Simulation summary

r2SCAN predicts that La4IrAu in P21/m has an ε′(633 nm) of -9.6 and an imaginary part of the dielectric function at 633 nm of 14.
r2SCAN predicts that Nb3CSb in Cmcm has an ε′(633 nm) of 2.9 and an imaginary part of the dielectric function at 633 nm of 20.
r2SCAN gives Zr2TiAgO in P4/mmm an ε′(633 nm) of -1.1 and an imaginary part of the dielectric function at 633 nm of 22.
r2SCAN gives CaCu2ZnAl in Imm2 an ε′(633 nm) of -16 and an imaginary part of the dielectric function at 633 nm of 12.
r2SCAN predicts that Sc2Pd3Sn2 in R3m has an ε′(633 nm) of 2.8 and an imaginary part of the dielectric function at 633 nm of 20.
r2SCAN gives Zr6NbRh2 in C2/m an ε′(633 nm) of -4.5 and an imaginary part of the dielectric function at 633 nm of 25.
r2SCAN predicts that Ba2TlIn in Amm2 has an ε′(633 nm) of 0.28 and an imaginary part of the dielectric function at 633 nm of 21.
r2SCAN gives Ca2Ni3Zn in P63/mmc an ε′(633 nm) of -6.6 and an imaginary part of the dielectric function at 633 nm of 18.